Simulation summary

According to r²SCAN, lead at the zinc position (Pb_Zn) in wurtzite ZnO (P63mc, hexagonal) (charge 0) (remark: such values missed their lab check, which had only other elements) has an initial-state Zn 2p core-level shift (CLS) in binding energy vs. pristine bulk, mean over 9 atoms 3.3 Å from the defect centre of 0.10 eV and a Zn 2p XPS binding energy shift from the pristine host (initial-state approximation, one atom 3.4 Å away from the defect center) of 0.06 eV.
At the LDA on r2SCAN+rVV10 geometries level, an isolated slab with 6 metal-atom layers built from bulk ferroelectric Pca21 Hf0.5Zr0.5O2 in the (001) orientation (polar axis c, Hf and Zr in alternate planes, with 1 × (O replaced by 2 F) on each face per 26 Å² cell, faces named by its polarization as cut) (remark: not checked against measurements) shows an E_rel of the parent crystal (reference: bulk monoclinic P21/c) of 43.9 meV per cation.
According to ωB97M-V//ωB97X-D3(BJ), dissociative electron attachment to gas-phase GaCl2(OH) producing GaCl2⁻ and OH (remark: not checked against measurements) has an E_th (thermochemical, 0 K) of 1.07 eV.
According to rev-vdW-DF2, CH3CH2CH2CH3 adsorbed on Al/Sc-terminated Al3Sc(111) (remark: this method missed its lab check on binding energies) has a Gibbs free energy change on adsorption (harmonic) at 200 °C and 10 Pa of 0.71 eV, a Gibbs free energy change on adsorption (harmonic) at 300 °C and 10 Pa of 0.93 eV and a Gibbs free energy change on adsorption (harmonic) at 400 °C and 10 Pa of 1.16 eV.
At the HSE06 level, Ta on B's site in cubic BAs (F-43m) shows a zero-phonon energy for electron capture at a centre of charge +1 of 1.08 eV.
At the r2SCAN+rVV10 level, COS-adsorbed α-cristobalite SiO2 (101) surface, 4.9 single silanol groups/nm² (coverage 0.61 per nm², intact) shows a smallest H-acceptor separation among surface-donated O-H···O hydrogen bonds of 2.00 Å, a maximum change in C–O bond length upon adsorption of 0.007 Å and a maximum change in S–C bond length upon adsorption of -0.007 Å.
According to RPBE on r2SCAN+rVV10 geometries, one Sb atom on free-standing pristine monolayer GaSe (remark: not checked against measurements; assumes that the spin changes freely) has a ΔE‡ for passage through the sheet, relative to the landing site of 1.00 eV.
According to LAK on r2SCAN geometries, an O atom (bonded to 2 In and 2 Zn; 3.44 Å from the defect) at an O vacancy (charge +2; the missing O was bonded to 3 In and 1 Zn; nearest metals In at 2.2 Å, In at 2.4 Å, In at 2.8 Å, In at 3.3 Å and Zn at 3.5 Å) in low-density a-InGaZnO4 (ρ = 5.53 g/cm³) (remark: such values missed their lab check; a learned potential made the glass; includes a lasting rearrangement of the glass; the sign means little, as η is near 1) has a nuclear quadrupole coupling constant C_Q of ¹⁷O of -1.21 MHz.
At the r2SCAN on r2SCAN+rVV10 geometries level, an isolated slab with 8 metal-atom layers built from bulk ferroelectric Pca21 HfO2 in the (111) orientation (polar axis c, with 1 × (OH⁻ added on the positive face and H⁺ added on the negative face) per 45 Å² cell) (remark: not checked against measurements) shows a γ_surf (mean of both faces, relative to the crystal and free H2O at 0 K) of 1.1 J/m^2, a ΔE vs. bulk m-phase (P21/c) and free H2O at 0 K of 247.5 meV per cation, an E_rel of the parent crystal (reference: bulk monoclinic P21/c) of 61.7 meV per cation and an energy of reaction of the pristine film with H2O, per charge pair formed on its faces (negative if exothermic) of -3.082 eV.
According to RPBE, an H interstitial at the Σ11 (113)/[1-10] symmetric tilt GB in CoSi2 (fluorite structure) (one solute atom per 0.94 nm²) (remark: not checked against measurements) has a segregation energy of the most favorable segregation site, with respect to an interstitial site in bulk CoSi2 (negative for binding) of -0.48 eV.
According to B2GP-PLYP-D3(BJ)//ωB97X-D3(BJ), the gas-phase ion-pair formation e⁻ + GaMe(nBu) → Ga(nBu)⁺ + CH3⁻ + e⁻ (remark: not checked against measurements) has an E_th (thermochemical, 0 K) of 8.63 eV.
At the r2SCAN-D4/SMD//B3LYP-D4 level, GeH(GeH3)2-H oxidation at the Ge-H bond (Ge cluster model, oxidant: H2O2, solvent: water) (2 further explicit waters, etchant at 1 mol/L, one-step oxidation) (remark: this method missed its lab check; the change with temperature is unreliable; B3LYP-D4 and ωB97M-V disagree, so the saddle may be misplaced; ωB97M-V's barriers for Ge and SiGe are far above those from measured etch rates) shows a log10 of the per-bond transition state theory rate in s⁻¹ at 80 °C in 1 M etchant of -1.1.